{"compound": "CaMoS2Cl (100) surface", "space_group": "#119", "system": "slab thickness = 7.6 Å", "method": "DFT (LDA)", "surface energy [J/m²]": 0.40}
{"compound": "GeSi2N4", "space_group": "P21/m", "system": "(010) surface, 7.4 Å film", "method": "DFT-PBEsol", "surface energy [J/m²]": 2.59}
{"compound": "α-V2O5", "space_group": "Pmmn", "system": "(010) surface, 11.6 Å film", "method": "DFT-r2SCAN", "surface energy [J/m²]": 0.77}
{"compound": "NbN (110) surface", "space_group": "#109", "system": "slab thickness = 4.1 Å", "method": "MACE-MPA-0+D3(BJ) (machine-learned potential)", "surface energy [J/m²]": 3.23}